A neutral Mo-on-Br antisite in Mo3S3Br in R-3 (28-atom cell) was studied in hybrid DFT (HSE06), where its density of states within about 0.4 eV of the Fermi level equals 0.354 states/eV per atom.

Within r2SCAN+D3(BJ)+SOC, Hf5Nb3In4 in Cm (remark: doubtful: the average over energy may be far from the value at the Fermi level itself, and can even change the other way) is found to have a density of states within about 0.4 eV of the Fermi level of 0.750 states/eV per atom.

Hf4Zr2TiN7 in R3m, no. 160 was studied in LDA (VWN), where its density of states within about 0.4 eV of the Fermi level equals 0.339 states/eV per atom.

Within mBEEF, a neutral gold-on-tin antisite in AgAuSn in F-43m, no. 216 (supercell size: 24 atoms) is found to have a density of states within about 0.4 eV of the Fermi level of 0.369 states/eV per atom.

Ge substituting for W in D019 WCo3 in P63/mmc (1 in 6) was studied in BEEF-vdW, where its density of states within about 0.4 eV of the Fermi level equals 0.945 states/eV per atom, its spin polarisation near the Fermi level equals -9.56 % and its largest spin moment on one atom equals 0.424 μB.

A sulfur atom occupying a phosphorus lattice site in Ni8In2P in P4/mmm, no. 123 (1/4 substitution) was studied in hybrid DFT (HSE06), where its density of states within about 0.4 eV of the Fermi level equals 0.349 states/eV per atom.

Ti3WGeSi7 in P2, no. 3 was studied in hybrid DFT (HSE06), where its density of states within about 0.4 eV of the Fermi level equals 0.228 states/eV per atom.

A boron atom occupying a nitrogen lattice site (site 2 of 2) in Ta5CN4 in P-6m2, no. 187 (1/16 substitution) was studied in r2SCAN+SOC, where its density of states within about 0.4 eV of the Fermi level equals 0.386 states/eV per atom.

Within MGGAC, a neutral strontium-on-magnesium antisite (5-fold site) in Sr2Mg3GaSn4 in P-4m2, no. 115 (supercell size: 30 atoms) is found to have a density of states within about 0.4 eV of the Fermi level of 0.201 states/eV per atom.

Within DFT (r2SCAN), a lanthanum atom occupying a barium lattice site in BaPt2Ga2 in I4/mmm, no. 139 (1/5 substitution) is found to have a density of states within about 0.4 eV of the Fermi level of 0.542 states/eV per atom.

Within hybrid DFT (HSE06), HfRu2FeC in P4/mmm, no. 123 is found to have a density of states within about 0.4 eV of the Fermi level of 0.239 states/eV per atom.

Within rMS-RPBEl, a neutral aluminum-on-platinum antisite (site 2 of 3) in Y2Pt4Al3Ge in P-4m2, no. 115 (supercell size: 30 atoms) is found to have a density of states within about 0.4 eV of the Fermi level of 0.434 states/eV per atom.

The neutral boron interstitial in PdCuSn4 in Fmmm, no. 69 (supercell size: 24 atoms) was studied in r2SCAN+D3(BJ)-ATM, where its density of states within about 0.4 eV of the Fermi level equals 0.385 states/eV per atom.

Co3Si in P63/mmc, no. 194 was studied in optB88-vdW, where its density of states within about 0.4 eV of the Fermi level equals 1.295 states/eV per atom.

A neutral Cl vacancy (site 1 of 3) in Ru2Cl5I in Amm2 (32-atom cell) was studied in DFT (LDA), where its density of states within about 0.4 eV of the Fermi level equals 0.786 states/eV per atom.

Within HSEsol, B2 CoAl is found to have a density of states within about 0.4 eV of the Fermi level of 0.221 states/eV per atom.

A zinc atom occupying an arsenic lattice site in Cu3AsS4 in P-43m, no. 215 (1/8 substitution) was studied in DFT (r2SCAN), where its density of states within about 0.4 eV of the Fermi level equals 0.409 states/eV per atom.

Within DFT (PBEsol), ZrTiAs2 in P63mc, no. 186 is found to have a density of states within about 0.4 eV of the Fermi level of 0.421 states/eV per atom.

orthorhombic MnAl6 was studied in DFT (PBEsol), where its density of states within about 0.4 eV of the Fermi level equals 0.337 states/eV per atom.

Within r2SCAN+rVV10, Ni substituting for Pd in Ti2PdIn in P4/mmm (1 in 8) is found to have a density of states within about 0.4 eV of the Fermi level of 1.100 states/eV per atom.

A zinc atom occupying a nickel lattice site (site 2 of 5) in NbMoNi14 in P4/mmm, no. 123 (1/28 substitution) was studied in MS1, where its density of states within about 0.4 eV of the Fermi level equals 0.671 states/eV per atom, its spin polarisation near the Fermi level equals -36.27 %, its net spin moment of the cell equals 6.795 μB and its largest spin moment on one atom equals 1.057 μB.

Within hybrid DFT (HSE06), Ga substituting for Al in MnAl12 in Im-3 (1 in 24) is found to have a density of states within about 0.4 eV of the Fermi level of 0.235 states/eV per atom.

A zinc atom occupying a platinum lattice site in FePtCu2 in I-4m2, no. 119 (1/8 substitution) was studied in DFT (r2SCAN), where its density of states within about 0.4 eV of the Fermi level equals 0.559 states/eV per atom, its spin polarisation near the Fermi level equals -53.79 %, its net spin moment of the cell equals 28.04 μB and its largest spin moment on one atom equals 3.330 μB.

Within DFT (r2SCAN), a neutral tin-on-cobalt antisite in La5CoSn in P4/mmm, no. 123 (supercell size: 28 atoms) is found to have a density of states within about 0.4 eV of the Fermi level of 0.994 states/eV per atom.